First-principles data

HfCp2Cl2 adsorbed on dried amorphous SiO2, with strained, exposed Si and 1.4 free OH per nm², coverage 0.69 per nm², intact / r2SCAN+rVV10 (remark: one small patch, and a learned potential made the glass; the surface is metastable, as it has a lower form) / length of the shortest adsorbate-to-surface Cl-Si bond 2.21 Å / length of the shortest adsorbate-to-surface Hf-O bond 2.14 Å / maximum change in Hf–Cl bond length upon adsorption 0.298 Å / maximum change in Hf–C bond length upon adsorption 0.050 Å / largest change in d(C–C) from the free to the adsorbed molecule -0.015 Å
Cl* on N-precovered, Si-terminated tetragonal MoSi2(112) (7.3 N/nm²), 1.24 nm² cell / rev-vdW-DF2 (remark: the surface itself rearranges; the layer has a lower arrangement that the search missed; may include a further rebuilding of the surface) / d(Cl_ads–Si_surf), shortest 2.07 Å
AlMe2Cl adsorbed on bare 4H-SiC(11-20), coverage 0.93 per nm², intact / r2SCAN+rVV10 / length of the shortest adsorbate-to-surface Cl-Si bond 2.31 Å / length of the shortest adsorbate-to-surface C-Si bond 1.95 Å / length of the shortest adsorbate-to-surface Al-C bond 1.93 Å / maximum change in Al–C bond length upon adsorption 0.322 Å / maximum change in Al–Cl bond length upon adsorption 0.120 Å / maximum change in C–H bond length upon adsorption 0.011 Å
WCl6 adsorbate on a clean CoSi2(111) substrate ending in a Si/Co/Si trilayer, coverage 0.91 per nm², intact / vdW-DF2 (remark: at best metastable, as a reacted form is lower in r2SCAN+rVV10) / length of the shortest adsorbate-to-surface Cl-Si bond 2.35 Å